At the r²SCAN+rVV10 level, Ca3Al2As4 (C2/c, no. 15) shows a formation energy from the elements of -1.15 eV per atom.

According to r²SCAN, ScNi2GaAl4 (I4/mmm, no. 139) has a net magnetization of 0.00 μB/atom.

At the r²SCAN+rVV10 level, LuRhSn (P-62m, no. 189) shows a ρ_calc of 11.10 g cm⁻³, an energy above the convex hull of competing phases of -55 meV atom⁻¹, a cohesion energy of 5.58 eV per atom and a density of states at the Fermi energy of 0.54 per eV per atom.

According to r²SCAN+rVV10, CuZnAs (F-43m, no. 216) has a formation energy from the elements of -0.03 eV per atom.

At the r²SCAN level, YNiSn (P-62m, no. 189) shows a formation energy from the elements of -0.68 eV per atom.

At the HSE level, Hf(CN2)2 (C2/m, no. 12) shows a computed band gap of 3.41 eV.

In the lab, H2O (ice, P63/mmc) shows an electronic permittivity of 1.72 (optical value). According to r²SCAN, H2O (Cmc2_1, no. 36) has a high-frequency dielectric constant ε_∞ of 1.78, a min ω_opt(Γ) of 51 cm^-1, a max. Gamma-point phonon frequency (incl. LO/TO splitting) of 3431 cm^-1 and a mean polar phonon frequency of 278 cm^-1.

According to r²SCAN, MgPtSn (P4_2/mmc, no. 131) has an average volume per atom of 20.9 A^3/atom.

At the r²SCAN+U level, K2LiCoF6 (P-3m1) shows a computed E_g^dir of 3.87 eV.

According to a learned potential, harmonic, on a structure that the potential relaxed and DFT didn't, Tl2WO4 (P-3m1) has a frequency of the softest zone-centre optic mode with a machine-learning interatomic potential (negative when imaginary) of -41 cm^-1, a highest Γ-point phonon frequency without LO-TO splitting (machine-learning potential) of 939 cm^-1, a lowest phonon frequency at cell-doubling wavevectors from a machine-learning potential (negative if imaginary) of -38 cm^-1 and an upper limit of the phonon spectrum predicted by an ML potential of 942 cm^-1.

According to r²SCAN, Li2MgBr4 (Pmn21) has a ρ_calc of 2.96 g cm⁻³ and an energy above the convex hull of competing phases of 37 meV atom⁻¹.

At the RPBE against the same mixture level, Li6Ba2Au (P4mm, no. 99) (compare: mixture) shows a RPBE energy relative to the mixture of competing phases of 32 meV atom⁻¹.

At the r²SCAN level, NaBeSi2P (P3m1, no. 156) shows a high-frequency dielectric constant ε_∞ of 9.47, a min ω_opt(Γ) of 72 cm^-1, a max. Gamma-point phonon frequency (incl. LO/TO splitting) of 590 cm^-1 and a Pekar factor 1/ε_∞ − 1/ε_0 of 0.0351.

According to r²SCAN, HgPb2P2 (P-3m1, no. 164) has a ρ_calc of 7.13 g cm⁻³, an energy above the convex hull of competing phases of 61 meV atom⁻¹ and a cohesion energy of 2.55 eV per atom.

According to r²SCAN+rVV10, HgI4 (Cmcm) has a net magnetization of 0.00 μB/atom.

As measured, SbI3 (R-3) has a highest zone-centre phonon of 177 cm⁻¹ (powder, Au mode, dispersed in Nujol, infrared absorption). At the r²SCAN+rVV10 level, SbI3 (Cc, no. 9) (remark: without LO-TO splitting) shows a maximum zone-center phonon frequency (no LO-TO splitting) of 167 cm^-1.